Within optB86b-vdW on r2SCAN geometries, In migration by the vacancy mechanism in NiAl (Pm-3m) (on Al's site, paired with a vacancy of Al) (remark: not checked against measurements) is found to have a solute-vacancy binding energy (positive if they attract) of 0.38 eV.
Mo diffusing by the vacancy mechanism in Ti₂AlC (#194) (occupying the Al lattice site, associated with a missing Al atom) was studied in r²SCAN (remark: not checked against measurements), where its solute-vacancy binding energy (positive if they attract) equals 0.14 eV.
Co migration by the vacancy mechanism in VN (P-6m2) (on V's site, paired with a vacancy of V) was studied in optB86b-vdW on r2SCAN geometries (remark: not checked against measurements), where its solute-vacancy binding energy (positive if they attract) equals 0.18 eV.
Ti diffusing by the vacancy mechanism in TaSi₂ (#180) (occupying the Ta lattice site, associated with a missing Ta atom) was studied in optB86b-vdW on r2SCAN geometries (remark: not checked against measurements), where its solute-vacancy binding energy (positive if they attract) equals 0.01 eV.
Co diffusing by the vacancy mechanism in Ta₂C (#164) (occupying the Ta lattice site, associated with a missing Ta atom) was studied in optB86b-vdW on r2SCAN geometries (remark: not checked against measurements), where its solute-vacancy binding energy (positive if they attract) equals 0.69 eV.
Within optB86b-vdW on r2SCAN geometries, Sn diffusing by the vacancy mechanism in TiAlN₂ (#141) (ordered-alloy cell, substitutional defect at N as a complex with a N monovacancy) (remark: not checked against measurements) is found to have a solute-vacancy binding energy (positive if they attract) of 1.43 eV.
Within PBEsol on r2SCAN geometries, Na migration by the vacancy mechanism in TiAl3 (I4/mmm) (on Al's site, paired with a vacancy of Al) (remark: not checked against measurements; the host rearranges differently round the pair and the lone vacancy) is found to have a solute-vacancy binding energy (positive if they attract) of 0.07 eV.
Co migration by the vacancy mechanism in MoC (P-6m2) (on C's site, paired with a vacancy of C) was studied in PBEsol on r2SCAN geometries (remark: not checked against measurements), where its solute-vacancy binding energy (positive if they attract) equals 0.71 eV.
Mn diffusing by the vacancy mechanism in RuAl (#221) (occupying the Ru lattice site, associated with a missing Ru atom) was studied in r²SCAN (remark: not checked against measurements), where its solute-vacancy binding energy (positive if they attract) equals 0.08 eV.
Within optB86b-vdW on r2SCAN geometries, Mo diffusing by the vacancy mechanism in Ta₄N₃ (#139) (ordered-alloy cell, substitutional defect at Ta as a complex with a Ta monovacancy) (remark: not checked against measurements) is found to have a solute-vacancy binding energy (positive if they attract) of 0.06 eV.
Within RPBE on r2SCAN geometries, Cu diffusing by the vacancy mechanism in NiSi (#62) (at a Ni lattice site with a paired Ni vacancy, cell axes ordered b < a < c) (remark: not checked against measurements) is found to have a solute-vacancy binding energy (positive if they attract) of 0.12 eV.
Within optB86b-vdW on r2SCAN geometries, Al diffusing by the vacancy mechanism in NbN (#187) (occupying the Nb lattice site, associated with a missing Nb atom) (remark: not checked against measurements) is found to have a solute-vacancy binding energy (positive if they attract) of 0.57 eV.
Co diffusing by the vacancy mechanism in RuTi (#221) (occupying the Ti lattice site, associated with a missing Ti atom) was studied in PBEsol on r2SCAN geometries (remark: not checked against measurements), where its solute-vacancy binding energy (positive if they attract) equals -0.19 eV.
Within PBEsol on r2SCAN geometries, Ag diffusing by the vacancy mechanism in Ti₂N (#136) (occupying the Ti lattice site, associated with a missing Ti atom) (remark: not checked against measurements; the host rearranges differently round the pair and the lone vacancy) is found to have a solute-vacancy binding energy (positive if they attract) of 0.76 eV.
Within r²SCAN, Ag diffusing by the vacancy mechanism in Ti₅Si₃ (#193) (occupying the Ti lattice site, associated with a missing Ti atom) (remark: not checked against measurements) is found to have a solute-vacancy binding energy (positive if they attract) of 0.23 eV.
Cu migration by the vacancy mechanism in TaC (Fm-3m) (on Ta's site, paired with a vacancy of Ta) was studied in optB86b-vdW on r2SCAN geometries (remark: not checked against measurements), where its solute-vacancy binding energy (positive if they attract) equals -0.13 eV.